DFT results

K2CdThTe2S2 in P2/m, #10; hybrid DFT (HSE06) (remark: doubtful: it includes the strain energy of another functional's geometry); E_mix (ref. K2CdThTe4 and K2CdThS4, both P2/m) -12.69 meV atom⁻¹